DFT results

Ta3NbO10 [Pm] | SevenNet-0+D3(BJ) (machine-learned potential) (remark: doubtful: it relaxed to a cell whose proportions differ from the given one's by over 8%) | excess enthalpy over a mechanical mixture of Pbam Ta<sub>2</sub>O<sub>5</sub> and Pbam Nb<sub>2</sub>O<sub>5</sub>: 0.746 meV/atom
NbTaO<sub>5</sub> [Pmc2<sub>1</sub>, orthorhombic] | r²SCAN+rVV10 (remark: doubtful: it includes the strain energy of another functional's geometry) | excess enthalpy over a mechanical mixture of Pbam Ta<sub>2</sub>O<sub>5</sub> and Pbam Nb<sub>2</sub>O<sub>5</sub>: 1.586 meV/atom